Simulation summary

Crystal  Space group  Method  Result  experiment
Ba3N2H4  R-3m, No. 166  r²SCAN+rVV10  density 4.58 g/cm³; energy above competing phases 52 meV/atom; cohesive energy 3.54 eV/atom  -
Ca2TiGeO6  P21/c, No. 14  r2SCAN  density 4.58 g/cm³; energy above competing phases 27 meV/atom; cohesive energy 5.94 eV/atom  -
AcSiBr  P-3m1  PBE  density 5.63 g/cm³; energy above competing phases 5 meV/atom; cohesive energy 4.47 eV/atom; states at Fermi level 0.33 per eV per atom  -
Ca3Co4Si4  I-43m, No. 217  r2SCAN  density 4.37 g/cm³; energy above competing phases 8 meV/atom; cohesive energy 4.49 eV/atom; states at Fermi level 0.64 per eV per atom  -
BaCaZr2O6  R3, No. 146  LDA  density 5.60 g/cm³  -
Ca2Cd5Si  P4/mmm, No. 123  PBEsol  density 6.21 g/cm³; states at Fermi level 0.43 per eV per atom  -
SrSiH6  R-3m, No. 166  rev-vdW-DF2  density 2.61 g/cm³  -
SrHgS2  I41/amd, No. 141  r2SCAN  density 5.83 g/cm³  -
ThTeO5  C2/c, No. 15  r2SCAN  density 7.03 g/cm³; energy above competing phases -38 meV/atom; cohesive energy 5.57 eV/atom  -
GaAlF4  C2/c, No. 15  r²SCAN+rVV10  density 3.91 g/cm³; energy above competing phases 121 meV/atom; cohesive energy 4.86 eV/atom  -
LiCuHfSe3  Cmc21, No. 36  PBE  density 6.22 g/cm³; energy above competing phases 9 meV/atom; cohesive energy 4.24 eV/atom  -
Li6Ca5In4Br20  P-3, No. 147  r²SCAN+rVV10  density 3.57 g/cm³; cohesive energy 3.45 eV/atom  -
CoTe2  R-3m  r²SCAN+rVV10  density 7.57 g/cm³; energy above competing phases 37 meV/atom; cohesive energy 3.49 eV/atom; states at Fermi level 0.45 per eV per atom  CoTe2 (marcasite, Pnnm): density = 8 g/cm³ (from X-ray cell), cohesive energy = 3.1 eV per atom (atomization enthalpy at 298 K, emf cell)
IrAl4Si  I4/mcm  r2SCAN  density 5.65 g/cm³; energy above competing phases 128 meV/atom; cohesive energy 4.73 eV/atom; states at Fermi level 0.29 per eV per atom  -
AgGe2SbTe4  R3m, No. 160  r²SCAN+rVV10  density 6.74 g/cm³; cohesive energy 3.07 eV/atom  -
BaBiBr  I4/mmm, No. 139  r²SCAN+rVV10  density 6.76 g/cm³; energy above competing phases -19 meV/atom; cohesive energy 3.79 eV/atom; states at Fermi level 0.09 per eV per atom  -
NiSnSe  Pca21  r2SCAN  density 7.65 g/cm³; energy above competing phases 15 meV/atom; cohesive energy 3.83 eV/atom; states at Fermi level 0.12 per eV per atom  -
Li2CaTi2N4  I41/acd  r2SCAN  density 2.93 g/cm³; cohesive energy 5.09 eV/atom  -
RaAu  P63/mmc, No. 194  r2SCAN  density 8.77 g/cm³; cohesive energy 3.12 eV/atom; states at Fermi level 0.533 per eV per atom  -
Na5LuW4O16  C2/m, No. 12  LDA  density 5.96 g/cm³  -
Ta2SiCS4  P-3m1, No. 164  r²SCAN+rVV10  density 6.62 g/cm³; energy above competing phases 101 meV/atom; cohesive energy 6.08 eV/atom; states at Fermi level 0.10 per eV per atom  -
Mg5SiSb2  R-3m, No. 166  r²SCAN+rVV10  density 3.39 g/cm³; energy above competing phases 4 meV/atom; cohesive energy 2.81 eV/atom  -
ScZrP2  R-3m, No. 166  r2SCAN  density 4.43 g/cm³; cohesive energy 5.75 eV/atom; states at Fermi level 0.384 per eV per atom  -
CaZnSi2  Cmcm, No. 63  vdW-DF-cx  density 3.62 g/cm³; states at Fermi level 0.26 per eV per atom  -
K4MgCl6  R-3c  r2SCAN  density 2.13 g/cm³; energy above competing phases -6 meV/atom; cohesive energy 3.41 eV/atom  -
Ti3InB4  P-6m2, No. 187  r2SCAN  density 5.58 g/cm³; cohesive energy 6.06 eV/atom; states at Fermi level 0.261 per eV per atom  -
CsOH (caesium hydroxide)  R3m, No. 160  r2SCAN  density 3.91 g/cm³; energy above competing phases 48 meV/atom; cohesive energy 3.31 eV/atom  -
InGeSe3  R-3, No. 148  r²SCAN+rVV10  density 5.52 g/cm³; energy above competing phases -44 meV/atom; cohesive energy 3.48 eV/atom  -
Li3Au2Tl  P4/mmm, No. 123  r2SCAN  density 10.34 g/cm³; energy above competing phases 5 meV/atom; cohesive energy 2.71 eV/atom; states at Fermi level 0.27 per eV per atom  -
Hf3AlC2 MAX phase  -  r2SCAN  density 10.65 g/cm³; energy above competing phases -1 meV/atom; cohesive energy 7.22 eV/atom; states at Fermi level 0.22 per eV per atom  density = 10.65 g/cm³ (theoretical density from lattice parameters)
KNa3InBr5  I4mm, No. 107  r²SCAN+rVV10  density 3.47 g/cm³; cohesive energy 3.02 eV/atom  -
CaGa2SbH2  P1, No. 1  r2SCAN  density 4.34 g/cm³; energy above competing phases 48 meV/atom; cohesive energy 2.88 eV/atom  -